First-principles data

formula  system  theory  remark  result
gaseous MoOCl(OtBu)⁻  doublet, anion of: (tert-butoxo)chlorooxomolybdenum  ωB97X-D3(BJ)  -  Mo Hirshfeld charge 0.29 e; Hirshfeld charge on the terminal O atom bonded to the central Mo -0.47 e; Cl Hirshfeld charge -0.41 e; sum of Hirshfeld atomic charges over the tert-butoxido ligand -0.41 e; Hirshfeld spin on Mo 0.91; net Hirshfeld spin population at the lone O ligand of the central Mo -0.03
gaseous Mo(iPrCp)2H2⁻  doublet, anion of: dihydridobis(isopropylcyclopentadienyl)molybdenum  ωB97X-D3(BJ)  the ion is at best metastable  Mo Hirshfeld charge 0.35 e; least positive Hirshfeld charge on one isopropylcyclopentadienyl ligand -0.53 e; most positive Hirshfeld charge on one isopropylcyclopentadienyl ligand -0.52 e; Hirshfeld charge q per single-atom H ligand on the central Mo -0.14 e; Hirshfeld spin on Mo 0.67; lowest Hirshfeld spin population on one isopropylcyclopentadienyl ligand 0.16
gaseous Mo(CO)3(PF3)  name: tricarbonyl(trifluorophosphine)molybdenum  ωB97X-D3(BJ)  -  Mo Hirshfeld charge 0.34 e; minimum Hirshfeld charge on a single CO ligand -0.15 e; most positive carbonyl ligand charge (Hirshfeld) -0.04 e; q_Hirshfeld(PF3) 0.00 e
gaseous MoF  name: molybdenum monofluoride  ωB97X-D3(BJ)  -  Mo Hirshfeld charge 0.33 e; F Hirshfeld charge -0.33 e; Hirshfeld spin on Mo 4.88; Hirshfeld spin on F 0.12
gaseous MoEtCl4⁻  triplet, anion of: tetrachloro(ethyl)molybdenum  ωB97X-D3(BJ)  -  Mo Hirshfeld charge 0.52 e; Hirshfeld fragment charge of C2H5 -0.21 e; least positive Hirshfeld charge at a single Cl center -0.38 e; Hirshfeld charge of the most positive chlorine atom -0.27 e; Hirshfeld spin on Mo 1.68; ethyl group Hirshfeld spin population 0.01
gaseous MoO2Et⁻  singlet, rearranged, anion of: ethyldioxomolybdenum  ωB97X-D3(BJ)  -  Mo Hirshfeld charge 0.58 e; Hirshfeld atomic charge of each O -0.50 e
gaseous Mo(C2H4)(CO)4⁻  doublet, anion of: tetracarbonyl(ethylene)molybdenum  ωB97X-D3(BJ)  -  Mo Hirshfeld charge 0.19 e; Hirshfeld charge on the C2H4 ligand -0.28 e; minimum Hirshfeld charge on a single CO ligand -0.26 e; most positive carbonyl ligand charge (Hirshfeld) -0.20 e; Hirshfeld spin on Mo 0.33; Hirshfeld spin population on the ethylene ligand 0.21
gaseous Mo(C6H6)⁻  doublet, anion of: (benzene)molybdenum  ωB97X-D3(BJ)  -  Mo Hirshfeld charge -0.19 e; Hirshfeld charge on the benzene ligand -0.80 e; Hirshfeld spin on Mo 0.90; Hirshfeld spin population on the benzene ligand 0.10